According to HSE06+D3(BJ)//r2SCAN+rVV10, α-quartz SiO2(0001) with 9.7 geminal silanols per nm² (remark: a thin slab's edges, which may be those of its other face) has a valence band maximum relative to the vacuum level of -9.29 eV and a conduction band minimum relative to the vacuum level of -1.64 eV.